Computed values

We ran HSE on Cl substituting for Se in PtBi2Se [R-3m] (1 in 7) and found that its near-Fermi-level density of states (DOS, window half-width ≈ 0.4 eV) is 0.418 states/eV per atom.

We ran r²SCAN on a (001) film of CaIn2Ir4Ge4 (about 13 Å thick (on the ordered crystal's own axes), with Si for the outermost Ge) and found that its theoretical energy gap is 0.00 eV.